Computed values

6H-ZnSe, started as P63mc by DFT-PBE => energy relative to the wurtzite structure -2.22 meV/atom
zincblende GaN (No. 216) by GFN1-xTB (tight binding) => energy relative to the wurtzite structure -10.84 meV/atom
3C-AlN by DFT-PBE (remark: doubtful: it includes the strain energy of another functional's geometry) => energy relative to the wurtzite structure 22.49 meV/atom
ZnO (P42/mnm) by LDA (VWN) (remark: doubtful: it includes the strain energy of another functional's geometry) => energy relative to the wurtzite structure 36.85 meV/atom
cadmium sulfide CdS (No. 194) by DFT (LDA) (remark: doubtful: it includes the strain energy of another functional's geometry) => energy relative to the wurtzite structure 116.5 meV/atom
wurtzite CdSe (No. 186), started as Cmc21 by DFT (LDA) => energy relative to the wurtzite structure 0.00 meV/atom
indium nitride InN (No. 194) by PBE+D4 (remark: doubtful: it includes the strain energy of another functional's geometry) => energy relative to the wurtzite structure 336.1 meV/atom
BP (No. 187), started as P-6m2 by AM05 (remark: doubtful: it includes the strain energy of another functional's geometry) => energy relative to the wurtzite structure 455.5 meV/atom
rocksalt BN by AM05 => energy relative to the wurtzite structure 1652 meV/atom
gallium phosphide GaP (No. 187) by DFT-PBE (remark: doubtful: it includes the strain energy of another functional's geometry) => energy relative to the wurtzite structure 535.8 meV/atom
zinc-blende GaSb (F-43m) by DFT-PBEsol => energy relative to the wurtzite structure -11.60 meV/atom
wurtzite InSb, started as Cmc21 by vdW-DF-C09 => energy relative to the wurtzite structure 0.00 meV/atom
CuI (P3m1) by TPSS (remark: doubtful: it includes the strain energy of another functional's geometry) => energy relative to the wurtzite structure -30.10 meV/atom
zincblende NbN by DFT-PBE (remark: doubtful: it includes the strain energy of another functional's geometry) => energy relative to the wurtzite structure 39.65 meV/atom
zincblende SiGe by LAK (remark: doubtful: it includes the strain energy of another functional's geometry) => energy relative to the wurtzite structure -18.12 meV/atom
cubic HgTe (No. 216) by DFT-r2SCAN => energy relative to the wurtzite structure -8.09 meV/atom
nantokite (CuCl) by DFT-r2SCAN (remark: doubtful: it includes the strain energy of another functional's geometry) => energy relative to the wurtzite structure -0.66 meV/atom
cadmium telluride CdTe (No. 194) by PBE+D3(BJ) (remark: doubtful: it includes the strain energy of another functional's geometry) => energy relative to the wurtzite structure 102.2 meV/atom
B1 GaAs by DFT-PBEsol (remark: doubtful) => energy relative to the wurtzite structure 235.8 meV/atom
15R-ZnS (No. 160) by DFT-r2SCAN => energy relative to the wurtzite structure -1.67 meV/atom
rock-salt ZnTe (Fm-3m) by DFT (LDA) (remark: doubtful: it includes the strain energy of another functional's geometry) => energy relative to the wurtzite structure 233.6 meV/atom
periclase (MgO) by MACE-MPA-0 (machine-learned potential) => energy relative to the wurtzite structure -71.81 meV/atom
δ-WN (No. 187) by PET-OMat-S (machine-learned potential) => energy relative to the wurtzite structure -36.91 meV/atom
aluminum phosphide AlP (No. 187) by GFN1-xTB (tight binding) => energy relative to the wurtzite structure 324.1 meV/atom